Q: What does LAK on r2SCAN geometries give for an H atom (of a hydroxyl; nearest O at 0.971 and 2.18 Å; its O has Zn at 1.97 Å (which has 4 O), In at 2.12 Å (6 O)) at interstitial H (charge +1; as a hydroxyl; nearest metals Zn at 2.4 Å, In at 2.7 Å, Zn at 2.9 Å, Ga at 3.0 Å and Zn at 3.0 Å) in amorphous InGaZnO4 generated with a cooling rate of 3 K/ps (remark: such values missed their lab check, which had only other elements; a learned potential made the glass; includes a lasting rearrangement of the glass)?
A: The ²H quadrupole coupling C_Q (eQV_zz/h) is 0.277 MHz and the asymmetry parameter η of the electric field gradient tensor is 0.06.